Calculated properties

Co₄FePt [#191], [0001]–[112̄0] shear strain: +1.5% by DFT-r2SCAN (remark: doubtful: the average over energy may be far from the value at the Fermi level itself, and can even change the other way) → density of states within about 0.2 eV of the Fermi level 0.717 states/eV per atom
Sn [#166] by DFT-r2SCAN → density of states within about 0.2 eV of the Fermi level 0.524 states/eV per atom, mean Fermi velocity 13.30 10⁵ m/s, elastic constant C11 47.29 GPa, elastic constant C12 55.51 GPa, elastic constant C13 45.28 GPa, elastic constant C33 74.58 GPa
HfIn₅Rh [#123] by DFT-r2SCAN → density of states within about 0.2 eV of the Fermi level 0.377 states/eV per atom
Mn₃NbTi₂ [#123] by DFT (LDA) → density of states within about 0.2 eV of the Fermi level 0.837 states/eV per atom